First-principles data

| Compound | Symmetry | Theory | Tensile modulus [GPa] |
|---|---|---|---|
| ZrY₅N₆ | C2/m | r²SCAN | 330 |